DFT (LDA) gives a Ca_Sc center (8-fold site) in Sc5Si3 (space group P63/mcm) (1 in every 30 substituted) (remark: doubtful: it includes the strain energy of another functional's geometry) a substitution energy E_sub of 1.34 eV. optPBE-vdW predicts that RuIrO4 (space group I41md) (remark: doubtful: it includes the strain energy of another functional's geometry) has an E_form of -1.11 eV per atom. DFT-r2SCAN gives a neutral Si_Mg center in Mg6SiO8 (space group Fm-3m) (vs. pure elements, 60 atoms/cell) (remark: doubtful) a defect formation enthalpy ΔHf of 6.46 eV. PET-OMat-S (machine-learned potential) predicts that the (110) LaYNiCu surface (space group Amm2) (8.5 Å thick film) has a surface energy γ of 0.79 J/m². r2SCAN+D3(BJ)-ATM predicts that a neutral Ar_i center in NbVI6 (space group P-31m) (cell size N_atoms = 24) has a net spin magnetisation per cell of 6 μ_B and a highest spin magnetic moment among all atomic sites of 2.536 μ_B. DFT-HSE06 gives a neutral Ca_Tl center in inverse perovskite Ca3TlN (vs. pure elements, 40 atoms/cell) (remark: doubtful: it includes the strain energy of another functional's geometry) a defect formation enthalpy ΔHf of 1.59 eV. DFT-r2SCAN gives a neutral Al_i center in CsH4AlO2F4 (space group C2/c) (cell size N_atoms = 24) (remark: doubtful: differences from other cells or methods may come from unequal k-meshes, smearings or other settings) a highest spin magnetic moment among all atomic sites of 0.071 μ_B. DFT-r2SCAN gives In5AlAs6 (space group R3) a volume per atom of 27.4 Å3/atom. DFT-r2SCAN gives the (001) ordered In0.5GaAl0.5Se3 surface (space group C2/c) (13.0 Å thick film) a mean nearest-neighbour distance of 2.415 Å, a vertical distance between the film's topmost and bottommost nuclei of 12.55 Å and a minimum atomic pair distance r_min of 2.300 Å. rev-vdW-DF2 gives the (110) RhPt surface (space group I41/amd) (6.8 Å thick film) (remark: doubtful: it includes the strain energy of another functional's geometry) a surface energy γ of 2.57 J/m². TM gives Fe4P2O11 (space group P-1) (remark: not the ground state) a highest spin magnetic moment among all atomic sites of 4.064 μ_B. DFT (LDA) gives Hf3Ge2 (space group P4/mbm) an electronic DOS in a window of about ±0.4 eV centered on the Fermi energy of 0.673 states/eV per atom.